When tetragonal cesium ytterbium bismuth arsenide Cs2Yb2BiAs [#99] is calculated with r²SCAN+rVV10, the electron mass m* in the basal (ab) plane is 0.33 m₀ and the electron mass parallel to the c-axis is 0.80 m₀.
When Rb4Ce3PuSe8 [R-3m] is calculated with r²SCAN+rVV10, the electron mass m* in the basal (ab) plane is 11 m₀.
We ran r²SCAN+rVV10 on orthorhombic C4H3N3O [#33] and found that its effective mass of electrons along the crystallographic a axis is 1.3 m₀, its electron mass parallel to the c-axis is 31 m₀ and its conduction-band effective mass along b is 33 m₀.
When triclinic C5H5CoN5O3 [#2] is calculated with r²SCAN+rVV10, the effective electron mass at 4° to the a direction is 3.7 m₀, the electron mass 18° off the [011] direction is 17 m₀ and the electron mass 12° off the [01−1] direction is 23 m₀.
We ran r²SCAN on monoclinic Ag2 O7 Se2 [#12] and found that its electron mass in a direction 13° away from the perpendicular to the b–c plane is 0.37 m₀, its electron effective mass at 13° from the c axis is 0.46 m₀ and its conduction-band effective mass along b is 0.47 m₀.
We ran r²SCAN+U on monoclinic lithium copper cobalt oxide Li2CuCo2O6 [#12] and found that its effective mass of electrons along the crystallographic a axis is 5.0 m₀, its conduction-band effective mass along b is 38 m₀ and its electron effective mass perpendicular to the ab plane is 48 m₀.
We ran r²SCAN on orthorhombic potassium lithium oxide KLiO [#64] and found that its effective mass of electrons along the crystallographic a axis is 0.39 m₀, its conduction-band effective mass along b is 0.54 m₀ and its electron mass parallel to the c-axis is 0.55 m₀.
We ran r²SCAN on monoclinic As2 O7 Pd2 [#12] and found that its conduction-band effective mass along b is 0.70 m₀, its electron mass 24° off the [101] direction is 1.1 m₀ and its electron mass 14° off the [10−1] direction is 19 m₀.
When Cs2CaHg2Se4 [C2/m] is calculated with r²SCAN+rVV10, the conduction-band effective mass along b is 0.21 m₀, the electron mass in a direction 5° away from the perpendicular to the b–c plane is 0.28 m₀ and the electron effective mass at 5° from the c axis is 0.37 m₀.
We ran r²SCAN+U on triclinic magnesium iron vanadium oxide Mg3Fe4V6O24 [#2] and found that its me* (20° from c*) is 16 m₀ and its effective electron mass at 20° to the a direction is 36 m₀.
We ran r²SCAN on tetragonal Nb2OsPtSn2 intermetallic [#122] and found that its electron mass m* in the basal (ab) plane is 0.31 m₀ and its electron mass parallel to the c-axis is 0.29 m₀.
We ran r²SCAN+rVV10 on tetragonal rubidium potassium magnesium chloride RbK2Mg2Cl7 [#139] and found that its electron mass m* in the basal (ab) plane is 0.40 m₀ and its electron mass parallel to the c-axis is 0.60 m₀.
We ran r²SCAN on monoclinic rubidium uranium osmium oxide Rb2U3OsO12 [#12] and found that its effective mass of electrons along the crystallographic a axis is 9.5 m₀ and its conduction-band effective mass along b is 13 m₀.
We ran r²SCAN on rhombohedral potassium rhodium fluoride KRhF6 [#148] and found that its electron mass m* in the basal (ab) plane is 35 m₀.
When orthorhombic barium yttrium tungsten oxide Ba3Y2WO9 [#71] is calculated with r²SCAN, the effective mass of electrons along the crystallographic a axis is 0.60 m₀, the electron mass parallel to the c-axis is 4.8 m₀ and the conduction-band effective mass along b is 38 m₀.
When tetragonal Nb2FePtSn2 intermetallic [#122] is calculated with r²SCAN, the electron mass m* in the basal (ab) plane is 0.31 m₀ and the electron mass parallel to the c-axis is 0.33 m₀.